With r²SCAN+rVV10 with HSE06 band edges, we obtain for a Nb dopant on a Sn site in 1T-tin(IV) selenide (growth conditions giving the lowest defect formation energy) a formation energy with Fermi level at valence band top (charge +1) of 0.05 eV, a formation energy with Fermi level at valence band top (charge 0) of 0.75 eV and a formation energy with Fermi level at valence band top (charge -1) of 1.98 eV.

Calculations on Cu vacancy in AgCuAl2Te4 in I-42m (in the growth that favours it most) with r²SCAN+rVV10 with HSE06 band edges yield a formation energy with Fermi level at valence band top (charge 0) of 0.36 eV and a formation energy with Fermi level at valence band top (charge -1) of 0.43 eV.

Calculations on Pb on Bi's site in AgBiS2 in R-3m (in the growth that favours it most) with r²SCAN with HSE06 band edges yield a formation energy with Fermi level at valence band top (charge 0) of 0.50 eV and a formation energy with Fermi level at valence band top (charge -1) of 0.50 eV.

Calculations on a Ta dopant on a Te site in orthorhombic Te2SO7 in Pmn21 (growth conditions giving the lowest defect formation energy) with r²SCAN+rVV10 with HSE06 band edges (remark: further charges may be stable; The perfect crystal gains by a distortion that a defect or a carrier set off in another calculation, so it is probably unstable at 0 K, and these numbers are for the undistorted form) yield a formation energy with Fermi level at valence band top (charge +1) of -1.75 eV.

With r²SCAN+rVV10 with HSE06 band edges, we obtain for a C dopant on an As site in cubic ordered In0.75Al0.25As in P-43m (growth conditions giving the lowest defect formation energy) a formation energy with Fermi level at valence band top (charge 0) of 2.65 eV and a formation energy with Fermi level at valence band top (charge -1) of 2.70 eV.

Calculations on a Zr-on-Hf antisite in triclinic ordered Hf0.75Zr0.25O2 in P1 (Wyckoff 1a (0, 0, 0), at the chemical potential limit that most favors the defect) with r²SCAN with HSE06 band edges (remark: further charges may be stable) yield a formation energy with Fermi level at valence band top (charge 0) of 0.17 eV, a formation energy with Fermi level at valence band top (charge -1) of 6.00 eV and a formation energy with Fermi level at valence band top (charge -2) of 12.00 eV.

Calculations on a Cl dopant on an O site in orthorhombic PrBO3 (praseodymium borate) in Pnma (4c position, (x, y, z) = (0.1, 0.25, 0.57), growth chemical potentials minimizing the defect's E_form) with r²SCAN with HSE06 band edges yield a formation energy with Fermi level at valence band top (charge +1) of -1.39 eV, a formation energy with Fermi level at valence band top (charge 0) of 3.43 eV and a formation energy with Fermi level at valence band top (charge -1) of 7.40 eV.

With r²SCAN with HSE06 band edges, we obtain for a Na interstitial in rhombohedral NaErS2 in R-3m (growth conditions giving the lowest defect formation energy) a formation energy with Fermi level at valence band top (charge +1) of -1.52 eV and a formation energy with Fermi level at valence band top (charge 0) of 1.68 eV.

With r²SCAN with HSE06 band edges, we obtain for Cu vacancy in Ag3Cu3P2S8 in P1 (site 1a at 0.49 0.86 0.75, in the growth that favours it most) a formation energy with Fermi level at valence band top (charge 0) of 0.40 eV and a formation energy with Fermi level at valence band top (charge -1) of 0.53 eV.

With r²SCAN with HSE06 band edges, we obtain for a S-on-Hg antisite in cubic ordered Mg0.75Hg0.25S in P-43m (growth conditions giving the lowest defect formation energy) a formation energy with Fermi level at valence band top (charge +3) of 0.91 eV, a formation energy with Fermi level at valence band top (charge +2) of 0.83 eV, a formation energy with Fermi level at valence band top (charge +1) of 1.27 eV, a formation energy with Fermi level at valence band top (charge 0) of 2.23 eV, a formation energy with Fermi level at valence band top (charge -1) of 4.35 eV and a formation energy with Fermi level at valence band top (charge -2) of 6.67 eV.

Calculations on a Sr-on-Bi antisite in monoclinic Sr4Bi2O9 in P21/c (Wyckoff site 2b, x = 0.5, y = 0, z = 0, at equilibrium with the host's decomposition phases) with r²SCAN with HSE06 band edges (remark: further charges may be stable) yield a formation energy with Fermi level at valence band top (charge -1) of 4.55 eV, a formation energy with Fermi level at valence band top (charge -2) of 6.50 eV and a formation energy with Fermi level at valence band top (charge -3) of 7.00 eV.

With r²SCAN+rVV10 with HSE06 band edges, we obtain for a La dopant on a Hg site in tetragonal MgHg2CdTe4 in I-42m (growth conditions giving the lowest defect formation energy) a formation energy with Fermi level at valence band top (charge +1) of 0.78 eV, a formation energy with Fermi level at valence band top (charge 0) of 1.89 eV and a formation energy with Fermi level at valence band top (charge -1) of 3.21 eV.

With r²SCAN with HSE06 band edges, we obtain for Lu on Ta's site in M-type LuTaO4 in C2/c (in the growth that favours it most) (remark: further charges may be stable) a formation energy with Fermi level at valence band top (charge 0) of 4.12 eV, a formation energy with Fermi level at valence band top (charge -1) of 4.39 eV and a formation energy with Fermi level at valence band top (charge -2) of 5.97 eV.

With r²SCAN with HSE06 band edges, we obtain for a K-site vacancy in monoclinic KBOF2 in P21/c (Wyck. 4e, frac. coords 0.1 0.09 0.43, defect's lowest-energy growth limit) (remark: further charges may be stable) a formation energy with Fermi level at valence band top (charge 0) of 1.35 eV and a formation energy with Fermi level at valence band top (charge -1) of 3.91 eV.

With r²SCAN with HSE06 band edges, we obtain for a Mg dopant on an In site in rhombohedral InGaO3 in R-3 (growth conditions giving the lowest defect formation energy) a formation energy with Fermi level at valence band top (charge +1) of 1.83 eV, a formation energy with Fermi level at valence band top (charge 0) of 1.84 eV and a formation energy with Fermi level at valence band top (charge -1) of 2.97 eV.

With r²SCAN with HSE06 band edges, we obtain for a F interstitial in rutile zinc difluoride (growth conditions giving the lowest defect formation energy) a formation energy with Fermi level at valence band top (charge 0) of 2.27 eV and a formation energy with Fermi level at valence band top (charge -1) of 4.13 eV.

Calculations on interstitial H in Au3NbTe4 in P-43m (in the growth that favours it most) with r²SCAN+rVV10 with HSE06 band edges yield a formation energy with Fermi level at valence band top (charge +1) of 1.41 eV, a formation energy with Fermi level at valence band top (charge 0) of 1.88 eV and a formation energy with Fermi level at valence band top (charge -1) of 2.13 eV.

Calculations on Pb vacancy in pre-perovskite PbTiO3 in I4/m (in the growth that favours it most) with r²SCAN with HSE06 band edges (remark: further charges may be stable) yield a formation energy with Fermi level at valence band top (charge +1) of 2.37 eV, a formation energy with Fermi level at valence band top (charge 0) of 3.23 eV and a formation energy with Fermi level at valence band top (charge -2) of 4.84 eV.

With r²SCAN with HSE06 band edges, we obtain for B vacancy in AgBSe2 in I-42d (in the growth that favours it most) a formation energy with Fermi level at valence band top (charge +2) of 0.86 eV, a formation energy with Fermi level at valence band top (charge +1) of 0.55 eV, a formation energy with Fermi level at valence band top (charge 0) of 1.24 eV, a formation energy with Fermi level at valence band top (charge -1) of 1.68 eV, a formation energy with Fermi level at valence band top (charge -2) of 2.52 eV and a formation energy with Fermi level at valence band top (charge -3) of 3.42 eV.

Calculations on a La dopant on a Ca site in anhydrite (calcium sulphate) in Cmcm (growth conditions giving the lowest defect formation energy) with r²SCAN with HSE06 band edges yield a formation energy with Fermi level at valence band top (charge +1) of -3.25 eV, a formation energy with Fermi level at valence band top (charge -1) of 7.18 eV and a formation energy with Fermi level at valence band top (charge -3) of 19.19 eV.

Calculations on Co on Sc's site in Sc4C3 in I-43d (in the growth that favours it most) with r²SCAN with HSE06 band edges (remark: further charges may be stable) yield a formation energy with Fermi level at valence band top (charge +1) of 2.34 eV, a formation energy with Fermi level at valence band top (charge 0) of 2.19 eV, a formation energy with Fermi level at valence band top (charge -1) of 2.28 eV and a formation energy with Fermi level at valence band top (charge -2) of 2.64 eV.

With r²SCAN with HSE06 band edges, we obtain for a Hf-site vacancy in ferroelectric orthorhombic hafnia (growth conditions giving the lowest defect formation energy) a formation energy with Fermi level at valence band top (charge -4) of 13.77 eV.

Calculations on an interstitial F atom in tetragonal zirconium dioxide (growth conditions giving the lowest defect formation energy) with r²SCAN with HSE06 band edges yield a formation energy with Fermi level at valence band top (charge +2) of -0.65 eV, a formation energy with Fermi level at valence band top (charge +1) of 0.27 eV, a formation energy with Fermi level at valence band top (charge 0) of 3.21 eV and a formation energy with Fermi level at valence band top (charge -1) of 4.19 eV.

With r²SCAN with HSE06 band edges, we obtain for an O dopant on a Sb site in half-Heusler TmPtSb (growth conditions giving the lowest defect formation energy) a formation energy with Fermi level at valence band top (charge +1) of 4.93 eV, a formation energy with Fermi level at valence band top (charge 0) of 4.51 eV, a formation energy with Fermi level at valence band top (charge -1) of 4.53 eV, a formation energy with Fermi level at valence band top (charge -2) of 5.34 eV and a formation energy with Fermi level at valence band top (charge -3) of 6.41 eV.